DFT results

non-crystalline SiO2 with 4.1 surface OH groups per square nanometer, dicarbonyl(cyclopentadienyl)(ethyl)ruthenium adsorbed on a full inhibitor layer of (dimethylamino)trimethylsilane (bound by SiMe3(NMe2) + H* → SiC3H9* + C2H7N; 2.8 per nm²), less one molecule per cell,, supercell area of 1.45 nm² | transition-state theory on rev-vdW-DF2//r²SCAN+rVV10 (remark: not checked against measurements; one patch of a glass that a learned potential made; the slab has a lower form; with estimated vibrations) | Ea(molecular desorption, 250 °C) in the Arrhenius rate law: 0.56 eV | log10(k_des/s⁻¹) for molecular desorption at 150 °C: 11.3 | log10(k_des/s⁻¹) for molecular desorption at 250 °C: 12.6
bare Cu(111) slab, methoxo(methyl)bis(methylcyclopentadienyl)hafnium adsorbed on a full inhibitor layer of 3-hexyne (bound by hexyne → C6H9* + ½ H2; 2.7 per nm²), less one molecule per cell,, supercell area of 1.48 nm² | transition-state theory on r²SCAN+rVV10 (remark: not checked against measurements; with estimated vibrations) | Ea(molecular desorption, 250 °C) in the Arrhenius rate law: 0.92 eV | log10 of the prefactor of molecular desorption in s⁻¹ at 250 °C: 18.8 | log10(k_des/s⁻¹) for molecular desorption at 150 °C: 7.8 | log10(k_des/s⁻¹) for molecular desorption at 250 °C: 9.9 | log10(k_des/s⁻¹) for molecular desorption at 350 °C: 11.3